formula & symmetry & method & remark & C11 [GPa] & C12 [GPa] & C13 [GPa] & C33 [GPa] & C44 [GPa] \\
\hline
ZnAl2C & R-3m & PBEsol & doubtful: the cell is unstable against strain in DFT & 220.6 & 34.62 & 17.32 & 286.8 & -14.81 \\